We ran B2GP-PLYP-D3(BJ)//ωB97X-D3(BJ) on the gas-phase dissociative electron attachment e⁻ + Y(iPr-fmd)3 → Y(iPr-fmd)2 + iPr-fmd⁻ (iPr-fmd: N,N'-diisopropylformamidinato) (remark: not checked against measurements) and found that its thermodynamic threshold energy at 0 K is 3.47 eV. We ran HSE06 ΔSCF on r2SCAN+rVV10 geometries on a B atom (in BCl2; bonded to 2 Cl, and to 2 O of the surface) of reacted BCl3 (split into BCl2 (on Al and O) and Cl (on Al)) on Al2O3 (amorphous, bare surface) (adsorbed at a surface density of 0.90 × 10¹⁴ per cm²) (remark: not checked against measurements; one small patch, and a learned potential made the glass; other products may be lower) and found that its B 1s CLS relative to B coordinated to 3 Cl in an isolated BCl3 molecule is -0.77 eV. We ran PBEsol ΔSCF on r2SCAN+rVV10 geometries on a C atom (bonded to H, 2 C and Co; one of 5 alike) of intact adsorbed CoCp(CO)2 on hydroxylated m-ZrO2(-111) slab with 4.5 bridge-bonded OH per nm² of surface (adsorbed at a surface density of 0.75 × 10¹⁴ per cm²) (remark: not checked against measurements) and found that its core-level C 1s binding-energy shift (relative to C bonded to H, 2 C and Co in gaseous CoCp(CO)2) is -0.56 eV. When gaseous SiH2(NEtMe) (name: (ethylmethylamido)dihydridosilicon) is calculated with G0W0@ωB97X-D3(BJ)//ωB97X-D3(BJ) (remark: not checked against measurements), the ionisation energy of occupied level 1, counted from the highest, degenerate levels grouped is 7.3 eV, the ionisation energy of occupied level 2, counted from the highest, degenerate levels grouped is 9.1 eV, the ionisation energy of occupied level 3, counted from the highest, degenerate levels grouped is 10.0 eV, the ionisation energy of occupied level 4, counted from the highest, degenerate levels grouped is 11.9 eV, the ionisation energy of occupied level 5, counted from the highest, degenerate levels grouped is 12.2 eV and the ionisation energy of occupied level 6, counted from the highest, degenerate levels grouped is 12.2 eV. We ran rev-vdW-DF2 on r2SCAN+rVV10 geometries on the reaction P-O + HBr → P-Br + H-O of one molecule with one P-O bond in borophosphosilicate glass with three B and two P to 14 Si (modelled as Si28B6P4O75) (at one 1.56 Å bond picked for a low transition state, with the attacked P bonded to 4 O, and the leaving O to 1 B and 1 P at an angle of 110° to the bond) (remark: the same calculation in r2SCAN+rVV10 missed its lab check on reaction energies; the glass is a bond-switching model; other bonds change too; includes a lasting rearrangement of the glass) and found that its ΔE_r with respect to the isolated gas molecule and the empty glass host (exothermic if < 0) is 0.61 eV. When a defect pair of a titanium atom occupying a hafnium lattice site and a lanthanum atom occupying a hafnium lattice site in HfZrO4 [Pc, #7] (atomically ordered alloy, global-minimum geometry for each charge state q) is calculated with DFT-HSE06 (remark: the pair may not be bound; the supercell may bias an open shell's anisotropy; not checked against measurements), the lowest diagonal component of the elastic dipole tensor in its principal axes, for charge state -3 and a Fermi level at the valence band edge (positive if it swells the crystal) is 14.5 eV, the intermediate principal component of the defect elastic dipole in charge state -3, Fermi energy at the valence-band maximum, positive for a defect that expands the host is 25.2 eV and the P_max(q = -3, E_F = E_VBM), largest eigenvalue of the elastic dipole tensor (positive = expansion) is 36.3 eV. When the band of the rock of CH3 bonded to N (mixed with the antisymmetric N-C stretch of CH3 bonded to N; the 3rd highest in wavenumber of 3 such; 6 modes per cell) at the reacting site after the step S-H* + Hf(NMe2)4 → S-Hf(NMe2)3* + HNMe2 on 2×1-reconstructed (100) face of germanium with each row consisting of identically oriented SH–Ge–Ge–H dimers (1.3 nm² supercell) is calculated with r2SCAN+rVV10 (remark: the product may have lower forms), the intensity-weighted mean harmonic frequency is 1084 1/cm and the harmonic wavenumber ν̃ of the deuterated analogue (D instead of H) is 833 1/cm. We ran DFT-r2SCAN on a freestanding NW (wire axis ∥ [010], D = 0.99 nm) of PdSi [Pnma, #62] (wire stoichiometry Pd9Si9, 18 atoms in the 1D unit cell) and found that its mean change in bond length after relaxation, relative to the as-cut structure is -1.8 % and its maximum transverse internuclear separation d_max in the wire is 9.0 Å. When subsurface F_i beneath Co/Si-terminated CoSi2(110) (F adlayer at 4.9 at./nm² (4 at./cell), most weakly held atom buried at its energetically preferred site no more than 2.15 Å down, rest of the layer still on the surface) is calculated with rev-vdW-DF2 (remark: metastable, as a structure with a displaced host atom lies over 1 eV lower), the maximum host-atom displacement induced by all F atoms in the cell is 0.81 Å and the lattice distortion energy of the host per cell, induced by all F atoms together is 3.73 eV. When gaseous SeCl (name: selenium monochloride) is calculated with G0W0@ωB97X-D3(BJ)//ωB97X-D3(BJ) (remark: not checked against measurements), the ionisation energy of occupied level 1, counted from the highest, degenerate levels grouped is 9.3 eV, the ionisation energy of occupied level 2, counted from the highest, degenerate levels grouped is 9.6 eV, the ionisation energy of occupied level 3, counted from the highest, degenerate levels grouped is 10.5 eV, the ionisation energy of occupied level 4, counted from the highest, degenerate levels grouped is 12.7 eV, the ionisation energy of occupied level 5, counted from the highest, degenerate levels grouped is 13.1 eV and the ionisation energy of occupied level 6, counted from the highest, degenerate levels grouped is 13.6 eV. When gaseous SiF3(NH3) (name: amminetrifluorosilicon) is calculated with G0W0@ωB97X-D3(BJ)//ωB97X-D3(BJ) (remark: not checked against measurements), the ionisation energy of occupied level 1, counted from the highest, degenerate levels grouped is 8.4 eV, the ionisation energy of occupied level 2, counted from the highest, degenerate levels grouped is 13.2 eV, the ionisation energy of occupied level 3, counted from the highest, degenerate levels grouped is 13.8 eV, the ionisation energy of occupied level 4, counted from the highest, degenerate levels grouped is 14.3 eV, the ionisation energy of occupied level 5, counted from the highest, degenerate levels grouped is 14.7 eV and the ionisation energy of occupied level 6, counted from the highest, degenerate levels grouped is 15.0 eV. When the recoil ejection of GeH2SiF3 from the surface of Si0.5Ge0.5(100)-(2×1), with one H on each dimer atom, then modified (added HF: 4.9 per nm²) (kick along the outward normal to the group GeH2SiF3 as a whole, which has 1 Ge-Si bond to the surface and whose Ge lies 1.66 Å below the highest atom, 1.22 nm² cell at 0 K, one trajectory after a recoil of 4.507 eV) is calculated with r2SCAN molecular dynamics (remark: may be off, as the trajectory didn't conserve energy well), the highest force resisting detachment of GeH2SiF3 from the surface is 1.90 eV/Å, the Δz(GeH2SiF3) at peak force is 1.06 Å, the GeH2SiF3 desorption angle, measured from the normal as it comes clear is 48 degrees, the lateral kinetic energy of GeH2SiF3 as it clears the surface is 0.40 eV, the internal kinetic energy of GeH2SiF3 at the moment of escape is 0.22 eV and the lattice kinetic energy as the departing GeH2SiF3 clears the slab is 0.47 eV. When chromium at an interstitial site in cubic GaP (growth conditions chosen to minimise the dopant's formation energy, Cr chemical potential -0.19 eV referenced to the element) is calculated with r2SCAN with HSE06 band edges (remark: a lower state may be missing; the defect may not keep this charge in a larger cell; not checked against measurements), the formation energy at the VBM for charge state -2 is 8.47 eV. When an In atom (bonded to 5 O; 3.54 Å from the defect) (the lower in coupling of 2 such) at an O vacancy (charge 0; the missing O was bonded to 3 In and 1 Ga; nearest metals Ga at 1.7 Å, In at 1.9 Å, In at 2.4 Å, In at 2.9 Å and In at 3.5 Å) in amorphous In-Ga-Zn-O (In:Ga:Zn = 10:1:1) is calculated with HSE06 on r2SCAN geometries (remark: such values missed their lab check, which had only other elements; a learned potential made the glass), the nuclear quadrupole interaction constant C_Q(¹¹⁵In) is -369 MHz. We ran ωB97X-D3(BJ) on the gas-phase adduct of HfCl2F2 with HF preceding protonolysis to HfClF3 and HCl (multiplicity: singlet) and found that its entropy difference ΔS vs. free reactants (298 K, 1 bar) is -119.2 J/(mol K) and its total Hirshfeld charge of the reactant 1 fragment is -0.14 e. We ran HSE06 ΔSCF on an O atom (bonded to 3 Si at 1.79 to 1.84 Å; 3.9 Å from the defect's centre; 4.8 Å into the amorphous SiO2 from the other interface) at an O vacancy (charge +2; 6.2 Å into the amorphous SiO2 from the interface) in a stack of (001)-oriented monoclinic HfO2 on amorphous SiO2 (remark: atoms' shifts narrowly missed their lab check; one small model of the interface; includes a wider rearrangement of the stack; not converged with the cell's size; includes this model's interface dipole) and found that its E_B(O 1s) − mean E_B(O 1s, interior of defect-free monoclinic HfO2) is 4.28 eV. When an O atom (bonded to 2 In and 2 Zn; 3.18 Å from the defect) at interstitial H (charge -1; as a hydroxyl; nearest metals Zn at 2.3 Å, Zn at 2.4 Å, Zn at 2.5 Å, Zn at 2.5 Å and Zn at 2.5 Å) in amorphous In-Zn oxide (In:Zn = 1:3) is calculated with LAK on r2SCAN geometries (remark: such values missed their lab check; a learned potential made the glass; it may ionize in a larger cell; metals trap two of the electrons, and in HSE06 such forms are almost never as stable as charge +1), the ¹⁷O quadrupolar coupling constant C_Q is 1.86 MHz. When a Cl atom (in Cl5Si2; bonded to Si; accepting an H bond from O) of the adsorbed product of the step O-H* + Si2Cl6 → O-Si(SiCl3)Cl2* + HCl (SiCl3 = trichlorosilyl) on hydroxylated bixbyite In2O3(111), with 3.4 bridging OH per nm² (coverage 0.56 per nm²) is calculated with HSE06 ΔSCF on r2SCAN+rVV10 geometries (remark: its lab check passed, but had no case like this; the product may have lower forms), the binding energy E_b of the chlorine 2p3/2 level with respect to the vacuum level of the surface without adsorbates (calibrated to one measured line) is 202.59 eV. We ran DFT-HSE06 on N_O in amorphous Ga-Zn oxide (Ga:Zn = 1:2) (at an O position whose bonds measured 1.86 and 1.88 Å to Ga and 1.96 Å to Zn before the defect was introduced) (remark: a learned potential made the glass; not checked against measurements, and a related check on crystals missed; the RPA puts such levels lower in energy; one site in one model) and found that its (+/-) defect level below the bottom of the conduction band is 1.41 eV. When the reaction Si-O + CH3OH → Si-OCH3 + H-O of one molecule with one Si-O bond in OSG network (SiCOH) of composition Si22C22O33H66 with as many CH3 groups as silicon atoms (attack on Si bonded to 3 O and 1 C, cleaving one typical 1.63 Å bond to O that bridges 2 Si at 130°) is calculated with rev-vdW-DF2 on r2SCAN+rVV10 geometries (remark: barely checked against measurements; the glass is a bond-switching model; probably about 0.2 eV too low, to judge by coupled cluster on molecules), the TS energy (relative to the isolated molecule and bare glass) is 1.41 eV and the E_TS − E(lowest state of the molecule beside the bond) is 1.79 eV. When a phosphorus atom occupying an oxygen lattice site in wurtzite ZnO (spin-polarized, total moment 0 μB at charge state +3 and 1 μB at charge state +2, not the lowest-energy structure but a metastable one at charge state +3) is calculated with DFT-HSE06 (remark: the same atoms are lower as another defect; a lower electronic state was found; it has rearranged away from the named sites; one charge is never the lowest (negative U); one vibration describes it poorly; from an extrapolated curve; such barriers missed their lab check, and real ones can be far lower), the electron capture barrier E_b (classical, CCD, initial charge state q = +3) is 0.96 eV, the Marcus barrier height for electron trapping at the defect with charge +3 is 0.30 eV and the Marcus activation energy for hole capture by the defect in charge state +2 is 0.00 eV. When PtAl2 [Fm-3m] (fluorite-type structure, in uniaxial strain normal to (111), lateral lattice held) is calculated with RPBE, the true stress at 18% tensile strain is 18.9 GPa, the true stress at 19.8% tensile strain is 19.1 GPa, the true stress at 21% tensile strain is 19.0 GPa, the true stress at 22.5% tensile strain is 18.5 GPa and the true stress at 24% tensile strain is 17.9 GPa. We ran r2SCAN with HSE06 band edges on a ruthenium atom occupying a magnesium lattice site in normal spinel MgAl2O4 (best-case growth conditions for incorporation, μ_Ru = 0 eV and μ_Mg = -4.45 eV with the elemental standard states as zero) (remark: not checked against measurements) and found that its formation energy at the VBM for charge state +2 is -2.87 eV, its formation energy at the VBM for charge state +1 is -0.43 eV, its formation energy at the VBM for charge state 0 is 3.18 eV, its formation energy at the VBM for charge state -1 is 8.69 eV, its formation energy at the VBM for charge state -2 is 15.84 eV and its formation energy with the Fermi level at midgap is 3.16 eV. We ran r2SCAN-D4//ωB97X-D3(BJ) on the pre-reactive complex of the gas-phase protonolysis reaction Sb(N(CH3)2)3 + CH3OH -> Sb(N(CH3)2)2(CH3O) + HN(CH3)2 (multiplicity: singlet) (remark: not checked against measurements) and found that its relative enthalpy at 298 K (vs. separated reactants) is -28.4 kJ mol⁻¹. When Fe migration by the vacancy mechanism in VN [P-6m2] (on V's site, paired with a vacancy of V, rich limits set by the pure elements or spontaneous vacancies, ignoring other compounds) is calculated with RPBE on r2SCAN geometries (remark: the same calculation in r2SCAN missed its lab check; diffusion in real samples may be far faster), the Q with thermal equilibrium vacancies (V-rich limit) is 6.16 eV and the Q with thermal equilibrium vacancies (N-rich limit) is 4.22 eV. When aqueous [Pd(C5H7O2)(OH)(H2O)] (square planar, singlet, ligand bound by 2 carbonyl O; ligand, in any protonation state: acetylacetonate) is calculated with ωB97M-V/SMD//B3LYP-D4 with no outer waters, the IAO charge on Pd is 0.97 e, the intrinsic atomic orbital charge on the acetylacetonate ligand is -0.48 e, the IAO fragment charge of the hydroxido ligand is -0.65 e, the total IAO partial charge of the H₂O ligand is 0.16 e and the maximum hydrogen IAO charge is 0.443 e. We ran r2SCAN+rVV10 on a shorted capacitor of wurtzite Zn0.67Mg0.33O (0001) between W-ended WN(0001) electrodes (8 cation planes thick, ordered alloy with zigzag chains of the rarer cation, NiAs-type WN strained to fit the film, single domain, planes counted from the interface that the polarization points away from) (remark: not checked against measurements; an interface reacted) and found that its out-of-plane polar displacement of cations relative to anions in cation layer 7 is 0.55 Å and its out-of-plane polar displacement of cations relative to anions in cation layer 8 is 0.36 Å. We ran LAK on r2SCAN geometries on an O atom (bonded to 2 In and 1 Ga; 3.76 Å from the defect) at interstitial H (charge -1; as H on metal; nearest metals Ga at 1.8 Å, In at 1.9 Å, In at 3.0 Å, In at 3.6 Å and In at 3.7 Å) in a-InGaO (In:Ga = 1:1) (remark: such values missed their lab check; a learned potential made the glass; usually not the lowest form at this charge; includes a lasting rearrangement of the glass) and found that its ¹⁷O quadrupolar coupling constant C_Q is -3.34 MHz. When interstitial Cl in amorphous InGaZnO4 of low density (4.75 g/cm³) is calculated with HSE06 (relaxed in HSE06) (remark: a learned potential made the glass; not checked against measurements; a lower hop is often missed; one hop doesn't show how mobile it is), the site-to-site standard deviation of the lowest single-hop migration barrier of Cl in charge state -1 is 0.48 eV. We ran rev-vdW-DF2//r2SCAN+rVV10 on the etch step *Pd + *Cl → PdCl(g) (the Pd is an adatom, and takes Cl from the terrace) on Pd(111) with a terrace Cl coverage of 1.0 nm⁻² (surface unit cell of 1.05 nm²) (remark: not checked against measurements; its electronic state is in doubt; the saddle may be that of another motion) and found that its barrier height is 0.08 eV and its reverse barrier from the adsorbed products is 0.06 eV. We ran DFT-HSE06 on a defect pair of oxygen at an interstitial site and a vacant silicon site in 4H-SiC (at a hexagonal (h) Si lattice site, total spin moment 1 μB in the +1 charge state and 0 μB in the 0 charge state) (remark: the same atoms are lower as another defect; the spin is unsure; may be a broken-symmetry spin state; such values missed their lab check) and found that its lattice relaxation energy in charge state +1, starting from the relaxed structure of charge state 0 is 0.52 eV, its Huang-Rhys parameter for charge state +1, from the relaxed geometry of charge state 0 is 9.3, its effective phonon energy at charge +1, +1/0 configuration coordinate is 50 meV, its lattice relaxation energy in charge state 0, starting from the relaxed structure of charge state +1 is 1.03 eV, its Huang-Rhys parameter for charge state 0, from the relaxed geometry of charge state +1 is 23 and its effective phonon energy at charge 0, +1/0 configuration coordinate is 42 meV. We ran harmonic transition-state theory on optB88-vdW//rev-vdW-DF2 on the reaction Ni(tmeda)Cl* + AlH(CH3)2Cl* → Ni(tmeda)(CH3)Cl* + AlH(CH3)Cl* on Al-terminated NiAl(100) (tmeda: tetramethylethylenediamine) (remark: the same calculation in rev-vdW-DF2 missed its lab check on barriers; a bond is so stretched that an adsorbate may be little more than its pieces; only an estimate, as no saddle converged) and found that its common logarithm of the rate constant of the forward reaction in s⁻¹ per site, at 200 °C and unit coverages is 3.1, its common logarithm of the rate constant of the forward reaction in s⁻¹ per site, at 300 °C and unit coverages is 4.7, its common logarithm of the rate constant of the forward reaction in s⁻¹ per site, at 400 °C and unit coverages is 5.9 and its log₁₀(k_−1/s⁻¹), reverse step, per site with θ = 1 for each reacting adsorbate, T = 300 °C is 9.1.